Simulation summary

Within HSE06, O interstitial near the SiO2–Si(110) interface (7.9 Å into the Si from interface 1, bonded to 2 Si at charge 0) (remark: one site in one model) is found to have a net spin moment (charge state 0) of 0.00 μB, a length of the O atom's shortest bond, to Si (charge state 0) of 1.615 Å and an intrinsic atomic orbital (IAO) charge of the O atom (charge state 0) of -0.92 e.

Within HSE06, a vacancy of Se in free-standing monolayer GaSe (remark: such sites, shapes and spins missed their lab check) is found to have a net spin moment (charge +2) of 0.0 μB, a net spin moment (charge +1) of 1 μB, a net spin moment (charge 0) of 0.0 μB, a net spin moment (charge -1) of 1 μB and a net spin moment (charge -2) of 0.0 μB.

Ga on In's site with added H near the interface of amorphous HfO2 on amorphous In2O3 (3.1 Å into the amorphous In2O3 from interface 1) was studied in HSE06 (remark: one site in one model), where its net spin moment (charge state +3) equals 0.00 μB.

substitutional Os on the W site in freestanding 2H-WS2 monolayer was studied in HSE06 (remark: such sites, shapes and spins missed their lab check), where its net spin moment (charge +2) equals 0.0 μB, its distance from the Os atom to its nearest neighbour, S (charge +2) equals 2.37 Å, its Bader charge of the Os atom (charge +2) equals 0.58 e, its net spin moment (charge +1) equals 1 μB, its distance from the Os atom to its nearest neighbour, S (charge +1) equals 2.34 Å and its Bader charge of the Os atom (charge +1) equals 0.61 e.

Within HSE06, interstitial H near the interface of amorphous HfO2 on amorphous In3GaZn2O8 (7.0 Å into the amorphous In3GaZn2O8 from interface 2, bonded to 1 O at charge +1, bonded to 2 In at charge -1) (remark: one site in one model) is found to have a net spin moment (charge state +1) of 0.00 μB, a length of the H atom's shortest bond, to O (charge state +1) of 0.974 Å and an intrinsic atomic orbital (IAO) charge of the H atom (charge state +1) of 0.38 e.

O interstitial near the amorphous Al2O3/amorphous InGaZn4O7 interface (InGaZn4O7 (amorphous), 0.6 Å in from interface 2, first coordination shell 1 In + 1 O + 1 Zn at defect charge 0 vs. 1 Al + 2 In + 1 Zn at -2) was studied in HSE06 (remark: one site in one model), where its net spin moment (charge state 0) equals 0.00 μB, its length of the O atom's shortest bond, to O (charge state 0) equals 1.459 Å and its intrinsic atomic orbital (IAO) charge of the O atom (charge state 0) equals -0.55 e.

an O vacancy with 2 N in place of 2 O beside it near the interface of amorphous SiO2 on amorphous InGaZnO4 (1.3 Å into the amorphous InGaZnO4 from interface 1) was studied in HSE06 (remark: one site in one model), where its net spin moment (charge state 0) equals 0.00 μB.

Within HSE06, an As dangling bond (backed by one As, one Ga and one In) with added F near the interface of Al2O3 on As-terminated In0.5Ga0.5As(001) (within In0.5Ga0.5As at 1.3 Å from interface 2, formed by Al2O3 and the lower In0.5Ga0.5As(001) surface terminated by arsenic) (remark: one site in one model) is found to have a net spin moment (charge state 0) of 0.00 μB, a length of the F atom's shortest bond, to As (charge state 0) of 1.797 Å and an intrinsic atomic orbital (IAO) charge of the F atom (charge state 0) of -0.49 e.

an O vacancy near the interface of amorphous Al2O3 on amorphous SiO2 (2.6 Å into the amorphous Al2O3 from interface 1, at a site bonded to 3 Al) was studied in HSE06 (remark: one site in one model), where its net spin moment (charge state +1) equals 1 μB, its shortest distance across the vacancy, Al-Al (charge state +1) equals 3.08 Å and its largest Hirshfeld spin of one atom, on Al (charge state +1) equals 0.56 μB.

Within HSE06, an O vacancy with 2 N in place of 2 O beside it near the interface of amorphous Al2O3 on bixbyite In2O3(001) (0.0 Å deep in bixbyite-phase In2O3, relative to interface 1) (remark: one site in one model; the defect moves or rebonds away from this site) is found to have a net spin moment (charge state +1) of 1 μB and a largest Hirshfeld spin of one atom, on N (charge state +1) of 0.75 μB.

a missing W atom next to an adsorbed H atom in unsupported monolayer 2H-WSe2 was studied in HSE06 (remark: the spin is unsure; may be a broken-symmetry spin state; such sites, shapes and spins missed their lab check), where its net spin moment (charge -1) equals 0.0 μB.

a single H atom on free-standing nanoporous graphene (one hexagon of six C atoms removed, 6 pore-edge atoms substituted by N) (landing-site geometry) was studied in r2SCAN+rVV10 (remark: the spin state depends on the k-mesh), where its net spin moment equals 0.90 μB.